First-principles data

Compound	Symmetry	System	Functional	Result	experiment
4H-zinc monosulfide	-	+1% biaxial strain in the (11-20) plane, other dimensions held	DD-PBE0	strong-absorption onset (α = 10 μm⁻¹) 4.506 eV; power reflection coefficient at 589 nm 16.63 %; index of refraction at 589 nm 2.377; extinction coefficient κ (λ = 589 nm) 0.000; index of refraction at 193 nm 3.035; extinction coefficient κ (λ = 193 nm) 1.351	unstrained ZnS (zincblende, F-43m): refractive index 2.3
chalcopyrite silver aluminium diselenide	-	-	GGA-PBEsol	strong-absorption onset (α = 10 μm⁻¹) 2.663 eV; power reflection coefficient at 589 nm 26.23 %; index of refraction at 589 nm 3.083; extinction coefficient κ (λ = 589 nm) 0.220; index of refraction at 193 nm 2.019; extinction coefficient κ (λ = 193 nm) 2.064	refractive index 2.47 (chalcopyrite)
anorpiment (arsenious sulfide)	P-1	-	r²SCAN	strong-absorption onset (α = 10 μm⁻¹) 2.778 eV; power reflection coefficient at 589 nm 25.03 %; index of refraction at 589 nm 3.002; extinction coefficient κ (λ = 589 nm) 0.001; index of refraction at 193 nm 1.923; extinction coefficient κ (λ = 193 nm) 1.893	As2S3 (amorphous): refractive index 2.4 (fiber glass)
monogermane	I-43m	-	HLE17	strong-absorption onset (α = 10 μm⁻¹) 7.933 eV; power reflection coefficient at 589 nm 3.473 %; index of refraction at 589 nm 1.458; extinction coefficient κ (λ = 589 nm) 0.000; index of refraction at 193 nm 1.703; extinction coefficient κ (λ = 193 nm) 0.000	-
RbCO	I4/mmm	-	HSE03	strong-absorption onset (α = 10 μm⁻¹) 5.318 eV; power reflection coefficient at 589 nm 7.310 %; index of refraction at 589 nm 1.741; extinction coefficient κ (λ = 589 nm) 0.000; index of refraction at 193 nm 1.785; extinction coefficient κ (λ = 193 nm) 0.535	-
InZnAsSe	R3m	+4.5% biaxial strain in the (0001) plane	HSE	strong-absorption onset (α = 10 μm⁻¹) 2.318 eV; power reflection coefficient at 589 nm 26.48 %; index of refraction at 589 nm 3.073; extinction coefficient κ (λ = 589 nm) 0.359; index of refraction at 193 nm 1.682; extinction coefficient κ (λ = 193 nm) 2.104	-
YAgS₂	R3m	-	HSE	strong-absorption onset (α = 10 μm⁻¹) 3.639 eV; power reflection coefficient at 589 nm 18.32 %; index of refraction at 589 nm 2.497; extinction coefficient κ (λ = 589 nm) 0.000; index of refraction at 193 nm 2.400; extinction coefficient κ (λ = 193 nm) 1.091	-
Bi₂SrS₄	Cmcm	-	MS-B86bl	strong-absorption onset (α = 10 μm⁻¹) 2.106 eV; power reflection coefficient at 589 nm 40.17 %; index of refraction at 589 nm 4.409; extinction coefficient κ (λ = 589 nm) 0.465; index of refraction at 193 nm 1.326; extinction coefficient κ (λ = 193 nm) 1.356	-
CdK₂GeSe₄	I-4	-	LAK	strong-absorption onset (α = 10 μm⁻¹) 3.055 eV; power reflection coefficient at 589 nm 17.38 %; index of refraction at 589 nm 2.430; extinction coefficient κ (λ = 589 nm) 0.000; index of refraction at 193 nm 1.772; extinction coefficient κ (λ = 193 nm) 1.504	-
silver vanadium trioxide	R-3	-	GGA-PBEsol	strong-absorption onset (α = 10 μm⁻¹) 1.665 eV; power reflection coefficient at 589 nm 40.19 %; index of refraction at 589 nm 3.727; extinction coefficient κ (λ = 589 nm) 1.607; index of refraction at 193 nm 2.043; extinction coefficient κ (λ = 193 nm) 1.367	-
SrSbO3	C2/m	on the lattice of SrBiO3	r²SCAN	strong-absorption onset (α = 10 μm⁻¹) 2.161 eV; power reflection coefficient at 589 nm 27.75 %; index of refraction at 589 nm 3.195; extinction coefficient κ (λ = 589 nm) 0.302; index of refraction at 193 nm 1.940; extinction coefficient κ (λ = 193 nm) 1.170	-
scandium monosilicate	Pnma	-	HSE	strong-absorption onset (α = 10 μm⁻¹) 6.593 eV; power reflection coefficient at 589 nm 7.937 %; index of refraction at 589 nm 1.784; extinction coefficient κ (λ = 589 nm) 0.000; index of refraction at 193 nm 2.307; extinction coefficient κ (λ = 193 nm) 0.036	Sc2SiO5 (monoclinic C2/c): refractive index 1.84 (single crystal, middle principal value)
PbGe₂SSe₂	Imm2	at 6 GPa	AK13	strong-absorption onset (α = 10 μm⁻¹) 1.197 eV; power reflection coefficient at 589 nm 54.02 %; extinction coefficient κ (λ = 589 nm) 2.565; index of refraction at 193 nm 0.839; extinction coefficient κ (λ = 193 nm) 1.867	-
α-PbO2-type tin(IV) oxide	-	-1.5% biaxial strain in the (100) plane	SCAN	strong-absorption onset (α = 10 μm⁻¹) 4.180 eV; power reflection coefficient at 589 nm 12.53 %; index of refraction at 589 nm 2.096; extinction coefficient κ (λ = 589 nm) 0.005; index of refraction at 193 nm 2.265; extinction coefficient κ (λ = 193 nm) 0.541	unstrained SnO2 (rutile, P42/mnm): refractive index 2 (approximate)
Cd4ZnO5	R3m	at 2 GPa	r²SCAN	strong-absorption onset (α = 10 μm⁻¹) 1.859 eV; power reflection coefficient at 589 nm 13.68 %; index of refraction at 589 nm 2.000; extinction coefficient κ (λ = 589 nm) 0.518; index of refraction at 193 nm 1.824; extinction coefficient κ (λ = 193 nm) 0.568	-
2H-tungsten(IV) telluride	P6₃/mmc	-	LAK	strong-absorption onset (α = 10 μm⁻¹) 1.517 eV; power reflection coefficient at 589 nm 40.60 %; index of refraction at 589 nm 4.239; extinction coefficient κ (λ = 589 nm) 1.048; index of refraction at 193 nm 1.429; extinction coefficient κ (λ = 193 nm) 2.230	-
LiICl2	P63/mmc	at 1 GPa	HSE	strong-absorption onset (α = 10 μm⁻¹) 4.374 eV; power reflection coefficient at 589 nm 11.68 %; index of refraction at 589 nm 2.038; extinction coefficient κ (λ = 589 nm) 0.003; index of refraction at 193 nm 0.923; extinction coefficient κ (λ = 193 nm) 1.068	-
Al₃Ga₂In₂P₇	R3m	-	TASK	strong-absorption onset (α = 10 μm⁻¹) 3.440 eV; power reflection coefficient at 589 nm 23.81 %; index of refraction at 589 nm 2.906; extinction coefficient κ (λ = 589 nm) 0.002; index of refraction at 193 nm 2.234; extinction coefficient κ (λ = 193 nm) 2.740	-
GaIn₃As₃P	Cm	-	HSE	strong-absorption onset (α = 10 μm⁻¹) 2.233 eV; power reflection coefficient at 589 nm 33.62 %; index of refraction at 589 nm 3.716; extinction coefficient κ (λ = 589 nm) 0.390; index of refraction at 193 nm 1.684; extinction coefficient κ (λ = 193 nm) 2.738	-
Kr	Fm-3m	-	MVS	strong-absorption onset (α = 10 μm⁻¹) 9.629 eV; power reflection coefficient at 589 nm 2.193 %; index of refraction at 589 nm 1.348; extinction coefficient κ (λ = 589 nm) 0.000; index of refraction at 193 nm 1.419; extinction coefficient κ (λ = 193 nm) 0.000	Kr (solid, Fm-3m): refractive index 1.367 (at 589 nm, 67 K)
chalcopyrite AISe	-	+2.4% uniaxial strain along [001]	r²SCAN	strong-absorption onset (α = 10 μm⁻¹) 1.949 eV; power reflection coefficient at 589 nm 27.55 %; index of refraction at 589 nm 3.084; extinction coefficient κ (λ = 589 nm) 0.589; index of refraction at 193 nm 2.077; extinction coefficient κ (λ = 193 nm) 2.049	unstrained AgInSe2 (chalcopyrite, I-42d): refractive index 2.62 (at 10600 nm)
B1 magnesium telluride	-	+1% uniaxial strain along [001], other dimensions held	HSE	strong-absorption onset (α = 10 μm⁻¹) 3.124 eV; power reflection coefficient at 589 nm 25.17 %; index of refraction at 589 nm 3.014; extinction coefficient κ (λ = 589 nm) 0.000; index of refraction at 193 nm 1.998; extinction coefficient κ (λ = 193 nm) 2.701	-
InSc₂Y₂N₅	C2/m	-	GGA-PBEsol	strong-absorption onset (α = 10 μm⁻¹) 1.872 eV; power reflection coefficient at 589 nm 33.80 %; index of refraction at 589 nm 3.632; extinction coefficient κ (λ = 589 nm) 0.701; index of refraction at 193 nm 2.442; extinction coefficient κ (λ = 193 nm) 1.836	-
CdSc2SnO6	R3	-1% uniaxial strain along [0001]	GGA-PBEsol	strong-absorption onset (α = 10 μm⁻¹) 3.860 eV; power reflection coefficient at 589 nm 15.59 %; index of refraction at 589 nm 2.305; extinction coefficient κ (λ = 589 nm) 0.000; index of refraction at 193 nm 2.020; extinction coefficient κ (λ = 193 nm) 1.389	-
reidite (ZrSiO4)	I41/a	at 4 GPa	GGA-PBEsol	strong-absorption onset (α = 10 μm⁻¹) 4.504 eV; power reflection coefficient at 589 nm 14.20 %; index of refraction at 589 nm 2.209; extinction coefficient κ (λ = 589 nm) 0.000; index of refraction at 193 nm 2.718; extinction coefficient κ (λ = 193 nm) 0.614	ZrSiO4 (zircon, I41/amd) at ambient pressure: refractive index 1.926 (at 589 nm, natural mineral)
trifluoroarsine	Ama2	-	r²SCAN+D3(BJ)	strong-absorption onset (α = 10 μm⁻¹) 6.209 eV; power reflection coefficient at 589 nm 5.153 %; index of refraction at 589 nm 1.587; extinction coefficient κ (λ = 589 nm) 0.000; index of refraction at 193 nm 2.485; extinction coefficient κ (λ = 193 nm) 0.563	-
Ag₃LiNaKP₂	R3m	-	r²SCAN	strong-absorption onset (α = 10 μm⁻¹) 1.529 eV; index of refraction at 589 nm 3.779; index of refraction at 193 nm 1.080; extinction coefficient κ (λ = 193 nm) 1.333	-
InTeO₃H	P-1	-	GGA-PBEsol	strong-absorption onset (α = 10 μm⁻¹) 3.057 eV; power reflection coefficient at 589 nm 18.77 %; index of refraction at 589 nm 2.528; extinction coefficient κ (λ = 589 nm) 0.040; index of refraction at 193 nm 1.894; extinction coefficient κ (λ = 193 nm) 1.406	-
digallium tetrabromide	C2/m	at 3 GPa	rev-vdW-DF2	strong-absorption onset (α = 10 μm⁻¹) 2.700 eV; power reflection coefficient at 589 nm 20.82 %; index of refraction at 589 nm 2.678; extinction coefficient κ (λ = 589 nm) 0.022; index of refraction at 193 nm 2.058; extinction coefficient κ (λ = 193 nm) 1.374	-
orthorhombic CaZrO3	Pnma	-	r²SCAN	strong-absorption onset (α = 10 μm⁻¹) 4.930 eV; power reflection coefficient at 589 nm 12.78 %; index of refraction at 589 nm 2.113; extinction coefficient κ (λ = 589 nm) 0.000; index of refraction at 193 nm 2.545; extinction coefficient κ (λ = 193 nm) 1.278	refractive index 2.06 (orthorhombic perovskite, at 589 nm, greatest principal value)
magnesium dicarbide	P4₂/mnm	-	DD-RSH-CAM	strong-absorption onset (α = 10 μm⁻¹) 6.452 eV; power reflection coefficient at 589 nm 10.62 %; index of refraction at 589 nm 1.967; extinction coefficient κ (λ = 589 nm) 0.000; index of refraction at 193 nm 2.751; extinction coefficient κ (λ = 193 nm) 0.149	-
MgCa₄SrO₆	C2/m	-	MS-PBEl	strong-absorption onset (α = 10 μm⁻¹) 4.808 eV; power reflection coefficient at 589 nm 9.937 %; index of refraction at 589 nm 1.921; extinction coefficient κ (λ = 589 nm) 0.000; index of refraction at 193 nm 2.190; extinction coefficient κ (λ = 193 nm) 0.666	-